Computed values

- hexagonal Mg3Hf3Zr (P63/m, No. 176), (0001)-oriented surface, film 12.3 angstroms in thickness: r2SCAN E_vac − E_F 4.08 eV